DFT results

Oxygen at an interstitial site (Oᵢ) in 4H-SiC (4H polytype, charge 0, Cs symmetry, atom: the defect's O, with 1 C and 2 Si as neighbours) was studied in r2SCAN, where its on-site force constant along the stiffest axis (all other atoms fixed) equals 64.8 eV/Å², its on-site force constant along the intermediate principal axis (all other atoms fixed) equals 14.6 eV/Å² and its on-site IFC (softest axis, other atoms fixed) equals 3.34 eV/Å². Within r2SCAN, a germanium–hydrogen defect pair (Ge_Al–Hᵢ) in alpha-Al₂O₃ (charge -2, C3 symmetry, atom: the defect's H, with 1 Ge and 1 Al as neighbours) is found to have an on-site force constant along the stiffest axis (all other atoms fixed) of 21.9 eV/Å², an on-site force constant along the intermediate principal axis (all other atoms fixed) of 5.22 eV/Å², an on-site IFC (softest axis, other atoms fixed) of 5.18 eV/Å² and an E_ZP(H) − E_ZP(D) in the harmonic approximation of 86 meV. A vacancy–hydrogen defect pair (v_O–Hᵢ) in hafnon (HfSiO₄) (charge -1, C1 symmetry, atom: the defect's H, with 2 Hf, 3 O and 1 Si as neighbours) was studied in r2SCAN, where its on-site force constant along the stiffest axis (all other atoms fixed) equals 8.50 eV/Å², its on-site force constant along the intermediate principal axis (all other atoms fixed) equals 4.63 eV/Å², its on-site IFC (softest axis, other atoms fixed) equals 3.49 eV/Å² and its E_ZP(H) − E_ZP(D) in the harmonic approximation equals 65 meV. Within r2SCAN, a carbon–carbon defect pair (C_O–C_O) in ZrHfO₄ (Pc) (polar orthorhombic phase, Hf and Zr in alternate (001) planes, charge 0, at a 4-fold site of O, C1 symmetry, atom: the other of the defect's two C, with 1 C, 2 Zr and 2 Hf as neighbours) is found to have an on-site force constant along the stiffest axis (all other atoms fixed) of 48.4 eV/Å², an on-site force constant along the intermediate principal axis (all other atoms fixed) of 23.0 eV/Å² and an on-site IFC (softest axis, other atoms fixed) of 7.61 eV/Å². Zn on Ga's site next to interstitial H in zinc-blende GaP (F-43m) (charge 0, C3v symmetry, atom: the defect's H, with 1 P and 1 Zn as neighbours) was studied in r2SCAN, where its on-site force constant along the stiffest axis (all other atoms fixed) equals 21.6 eV/Å², its on-site force constant along the intermediate principal axis (all other atoms fixed) equals 0.61 eV/Å², its on-site IFC (softest axis, other atoms fixed) equals 0.60 eV/Å² and its E_ZP(H) − E_ZP(D) in the harmonic approximation equals 57 meV. A nitrogen–nitrogen defect pair (Nᵢ–Nᵢ) in m-HfO₂ (charge +4, Ci symmetry, atom: the other of the defect's two N, with 2 O, 1 N and 4 Hf as neighbours) was studied in r2SCAN, where its on-site force constant along the stiffest axis (all other atoms fixed) equals 37.9 eV/Å², its on-site force constant along the intermediate principal axis (all other atoms fixed) equals 28.9 eV/Å² and its on-site IFC (softest axis, other atoms fixed) equals 24.1 eV/Å². Within r2SCAN, carbon on the sulfur site (C_S) in 2H-MoS₂ (P6₃/mmc) (2H polytype, at the measured lattice, charge 0, C3v symmetry, atom: the defect's C, with 3 Mo as neighbours) is found to have an on-site force constant along the stiffest axis (all other atoms fixed) of 16.2 eV/Å², an on-site force constant along the intermediate principal axis (all other atoms fixed) of 15.7 eV/Å² and an on-site IFC (softest axis, other atoms fixed) of 14.3 eV/Å². Y on Zr's site next to interstitial H in monoclinic ZrO2 (P21/c) (charge 0, C1 symmetry, atom: the defect's H, with 1 O, 1 Zr and 1 Y as neighbours) was studied in r2SCAN, where its on-site force constant along the stiffest axis (all other atoms fixed) equals 44.0 eV/Å², its on-site force constant along the intermediate principal axis (all other atoms fixed) equals 2.64 eV/Å², its on-site IFC (softest axis, other atoms fixed) equals 1.89 eV/Å² and its E_ZP(H) − E_ZP(D) in the harmonic approximation equals 88 meV. S on O's site next to interstitial O in α-quartz SiO2 (P3221) (charge 0, C1 symmetry, atom: the defect's O, with 1 Si and 1 S as neighbours) was studied in r2SCAN, where its on-site force constant along the stiffest axis (all other atoms fixed) equals 40.0 eV/Å², its on-site force constant along the intermediate principal axis (all other atoms fixed) equals 19.7 eV/Å² and its on-site IFC (softest axis, other atoms fixed) equals 4.20 eV/Å². Within r2SCAN, a tin–hydrogen defect pair (Sn_Zn–Hᵢ) in ZnO (charge +1, Cs symmetry, atom: the defect's H, with 1 O as neighbours) is found to have an on-site force constant along the stiffest axis (all other atoms fixed) of 44.2 eV/Å², an on-site force constant along the intermediate principal axis (all other atoms fixed) of 2.90 eV/Å², an on-site IFC (softest axis, other atoms fixed) of 2.43 eV/Å² and an E_ZP(H) − E_ZP(D) in the harmonic approximation of 91 meV. A silicon–vacancy defect pair (Si_N–v_N) in β-Si₃N₄ (P6₃/m) (charge +2, C1 symmetry, atom: the defect's Si, with 1 N and 3 Si as neighbours) was studied in r2SCAN, where its on-site force constant along the stiffest axis (all other atoms fixed) equals 30.9 eV/Å², its on-site force constant along the intermediate principal axis (all other atoms fixed) equals 29.9 eV/Å² and its on-site IFC (softest axis, other atoms fixed) equals 13.7 eV/Å². Within r2SCAN, B on Si's site next to interstitial O in diamond cubic Si (Fd-3m) (charge -1, C1 but nearly Cs symmetry, atom: the defect's O, with 2 Si as neighbours) is found to have an on-site force constant along the stiffest axis (all other atoms fixed) of 63.6 eV/Å², an on-site force constant along the intermediate principal axis (all other atoms fixed) of 1.42 eV/Å² and an on-site IFC (softest axis, other atoms fixed) of 0.91 eV/Å².